Computed values

Formula	System	Theory	Remark	Result
amorphous SiO2 with 4.1 Si-CH3 per nm²	one impact of a neutral 15 eV Ar atom, incident along the normal, on a line that passes 0.98 Å from H 1.2 Å above the top and 1.54 Å from H 1.4 Å above the top, slab at 0 K, depths below the host's highest atom, negative above it	r²SCAN molecular dynamics	one trajectory, not a mean; a learned potential made the glass	projectile nearest-neighbour distance after 1.3 fs 2.97 Å; projectile nearest-neighbour distance after 8.8 fs 2.39 Å; projectile nearest-neighbour distance after 16.3 fs 1.98 Å; projectile nearest-neighbour distance after 25.3 fs 1.97 Å; projectile nearest-neighbour distance after 31.3 fs 1.98 Å; projectile nearest-neighbour distance after 35.8 fs 1.89 Å
bare Mo(110)	one impact of a neutral 5 eV F atom, incident along the normal, on a line that passes 0.87 Å from Mo at the top and 0.84 Å from Mo 2.1 Å below the top, slab at 0 K, depths below the host's highest atom, negative above it	r²SCAN molecular dynamics	one trajectory, not a mean	projectile nearest-neighbour distance after 1 fs 3.04 Å; projectile nearest-neighbour distance after 8 fs 2.43 Å; projectile nearest-neighbour distance after 14.5 fs 1.84 Å; projectile nearest-neighbour distance after 21 fs 1.46 Å; projectile nearest-neighbour distance after 23.7 fs 1.53 Å; projectile nearest-neighbour distance after 32.1 fs 1.94 Å
MoS$_{2}$ monolayer	one impact of a neutral 25 eV Kr atom, incident along the normal, on a line that passes 1.44 Å from S at the top and 1.89 Å from S at the top, slab at 0 K, depths below the host's highest atom, negative above it	r²SCAN molecular dynamics	one trajectory, not a mean	projectile nearest-neighbour distance after 1.3 fs 3.83 Å; projectile nearest-neighbour distance after 9.8 fs 3.24 Å; projectile nearest-neighbour distance after 18.5 fs 2.69 Å; projectile nearest-neighbour distance after 27.4 fs 2.24 Å; projectile nearest-neighbour distance after 37.6 fs 2.07 Å; projectile nearest-neighbour distance after 54.3 fs 2.27 Å
bare Si(100), with buckled dimers (p(2×2))	one impact of a neutral 25 eV Xe atom, incident along the normal, on a line that passes 1.79 Å from Si at the top and 0.84 Å from Si 1.4 Å below the top, slab at 0 K, depths below the host's highest atom, negative above it	r²SCAN molecular dynamics	one trajectory, not a mean	projectile nearest-neighbour distance after 64.5 fs 2.25 Å; projectile nearest-neighbour distance after 70.3 fs 2.26 Å; projectile nearest-neighbour distance after 223.3 fs 2.86 Å; projectile nearest-neighbour distance after 433.3 fs 2.99 Å; projectile nearest-neighbour distance after 601.3 fs 3.40 Å; projectile nearest-neighbour distance after 787.3 fs 4.29 Å
β-Si3N4(0001) with 6.0 NH2 and 6.0 NH per nm², after 4.0 exchanges per nm² of NH2 for F	one impact of a neutral 25 eV Ar atom, incident along the normal, aimed at a point 0.1 Å from the highest Si atom, on a line that passes 0.54 Å from H 0.8 Å above the top and 0.95 Å from N at the top, slab at 0 K, depths below the host's highest atom, negative above it	r²SCAN molecular dynamics	one trajectory, not a mean	projectile nearest-neighbour distance after 45.4 fs 1.89 Å; projectile nearest-neighbour distance after 46.9 fs 1.90 Å; projectile nearest-neighbour distance after 86.9 fs 2.31 Å; projectile nearest-neighbour distance after 102.6 fs 1.94 Å; projectile nearest-neighbour distance after 117 fs 2.59 Å; projectile nearest-neighbour distance after 144 fs 3.00 Å
clean amorphous Al$_{2}$O$_{3}$ surface	one impact of a neutral 15 eV Ar atom, incident along the normal, aimed at a point 0.1 Å from the highest atom, which is O, on a line that passes 0.10 Å from O at the top and 1.49 Å from Al 0.5 Å below the top, slab at 0 K, depths below the host's highest atom, negative above it	r²SCAN molecular dynamics	one trajectory, not a mean; a learned potential made the glass	projectile nearest-neighbour distance after 97.1 fs 2.76 Å; projectile nearest-neighbour distance after 138.9 fs 3.10 Å; projectile nearest-neighbour distance after 180.9 fs 3.33 Å; projectile nearest-neighbour distance after 222.9 fs 3.47 Å; projectile nearest-neighbour distance after 264.9 fs 3.53 Å; projectile nearest-neighbour distance after 306.9 fs 3.76 Å
pristine monoclinic HfO$_{2}$(-111)	one impact of a neutral 25 eV Ar atom, incident at 75° from the normal, on a line that passes 1.67 Å from Hf 0.9 Å below the top and 1.94 Å from O 0.4 Å below the top, slab at 0 K, depths below the host's highest atom, negative above it	r²SCAN molecular dynamics	one trajectory, not a mean	projectile nearest-neighbour distance after 170.4 fs 4.04 Å
bare (100)-oriented MgO surface	one impact of a neutral 50 eV Ar atom, incident along the normal, aimed at a point 0.1 Å from the highest atom, which is O, on a line that passes 0.09 Å from O at the top and 0.10 Å from Mg 2.1 Å below the top, slab at 0 K, depths below the host's highest atom, negative above it	r²SCAN molecular dynamics	one trajectory, not a mean	projectile nearest-neighbour distance after 0.8 fs 3.52 Å; projectile nearest-neighbour distance after 5 fs 2.87 Å; projectile nearest-neighbour distance after 9.2 fs 2.23 Å; projectile nearest-neighbour distance after 13.5 fs 1.65 Å; projectile nearest-neighbour distance after 18.6 fs 1.36 Å; projectile nearest-neighbour distance after 27.3 fs 1.49 Å